DFT results

Task: estimate the r²SCAN+U+rVV10 result for ZrV<sub>2</sub>O<sub>6</sub> (P2<sub>1</sub>/c, no. 14).
Answer: ρ 5.22 g/cm³ and decomposition energy (negative if stable) -1 meV/atom

Q: What does DFT (r2SCAN) give for vanadyl arsenate (VO(AsO<sub>4</sub>)) (Cc, no. 9)?
A: The formation enthalpy is -1.8 eV per atom.

Task: estimate the r²SCAN+rVV10 result for Tl<sub>2</sub>In<sub>2</sub>Se<sub>3</sub>(0001) surface (P-62m, no. 189).
Answer: γ<sub>surf</sub> 0.3 J m-2

Task: estimate the r²SCAN+rVV10 result for Zn<sub>2</sub>O(CN<sub>2</sub>) (P-4m2, no. 115).
Answer: formation enthalpy -0.7 eV per atom

Task: estimate the hybrid DFT (HSE06) result for Cu<sub>2</sub>RhIrRe<sub>2</sub>S<sub>8</sub> (I-42m, no. 121).
Answer: formation enthalpy -0.6 eV per atom

Q: What does DFT (r2SCAN) give for Li<sub>3</sub>In<sub>2</sub>Se<sub>4</sub>F (Cm, no. 8)?
A: The ρ is 4.15 g/cm³, the decomposition energy (negative if stable) is 48 meV/atom and the cohesive energy of the solid is 3.48 eV per atom.

Task: estimate the DFT (r2SCAN) result for SrScO (Cmcm).
Answer: ρ 3.09 g/cm³, decomposition energy (negative if stable) 52 meV/atom, cohesive energy of the solid 4.98 eV per atom and total DOS at the Fermi energy 0.41 per eV per atom

Task: estimate the DFT (r2SCAN) result for GaTi3N4 (R3m).
Answer: volume per atom 10 A^3/atom

Task: estimate the DFT (r2SCAN) result for a (10-10)-oriented surface of gallium orthovanadate (GaVO<sub>4</sub>) (P3<sub>1</sub>21, no. 152) (remark: perhaps lowered by a distortion).
Answer: γ<sub>surf</sub> 0.8 J m-2

Q: What does r²SCAN+U+rVV10 give for elemental tin (Sn) (P6/mmm, no. 191)?
A: The magnetic moment per atom is 0.0 μ_B/atom.

Task: estimate the DFT (r2SCAN) result for Na<sub>9</sub>Li<sub>4</sub>Fe<sub>3</sub>Zr<sub>4</sub>Ti<sub>4</sub>O<sub>27</sub> (P321, no. 150).
Answer: volume per atom 11 A^3/atom

Task: estimate the r²SCANh result for NaCa<sub>2</sub>YFe<sub>2</sub>Nb<sub>2</sub>O<sub>12</sub> (Cc, no. 9).
Answer: formation enthalpy -2.8 eV per atom

Q: What does r²SCAN+rVV10 give for SnP<sub>2</sub>S<sub>7</sub> (P2/c, no. 13)?
A: The volume per atom is 25 A^3/atom.

Task: estimate the DFT (r2SCAN) result for WReFe<sub>2</sub>Pt<sub>4</sub> (P4/mmm, no. 123).
Answer: volume per atom 14 A^3/atom

Q: What does r²SCAN+U give for CuNiO<sub>2</sub> (Cmcm, no. 63)?
A: The ρ is 6.61 g/cm³ and the decomposition energy (negative if stable) is 37 meV/atom.

Task: estimate the DFT (r2SCAN) result for Cu2NbO3 (P21/m).
Answer: ρ 5.79 g/cm³, decomposition energy (negative if stable) 149 meV/atom, cohesive energy of the solid 5.46 eV per atom and total DOS at the Fermi energy 0.07 per eV per atom

Task: estimate the r²SCAN+rVV10 result for Y8C3N (R-3m).
Answer: formation enthalpy -0.6 eV per atom

Q: What does DFT (r2SCAN) give for Sr4S3 (R-3m)?
A: The volume per atom is 32 A^3/atom.

Q: What does DFT (r2SCAN) give for CsBeVS<sub>3</sub> (R3m, no. 160)?
A: The volume per atom is 20 A^3/atom.

Q: What does DFT (r2SCAN) give for the (311) surface of Fe3Ni (P4/mmm)?
A: The vacuum work function is 4.2 eV.

Task: estimate the r²SCAN+rVV10 result for Sc<sub>3</sub>AsSe<sub>6</sub> (P-1, no. 2).
Answer: magnetic moment per atom 0.0 μ_B/atom

Experimentally, Zr3N4 (cubic (c-Zr3N4), I-43d) has a bulk modulus of 219 GPa.
Task: estimate the DFT (r2SCAN) result for trizirconium tetranitride (Zr<sub>3</sub>N<sub>4</sub>) (R-3m, no. 166).
Answer: compression modulus 214 GPa

Q: What does DFT (r2SCAN) give for Ti<sub>4</sub>Mn<sub>2</sub>Al (R-3m, no. 166)?
A: The shear modulus G is 57 GPa and the modulus of elasticity in tension is 142 GPa.

Task: estimate the DFT (r2SCAN) result for Mg<sub>7</sub>Ga<sub>4</sub>(11-21) surface (P-6m2, no. 187).
Answer: γ<sub>surf</sub> 0.8 J m-2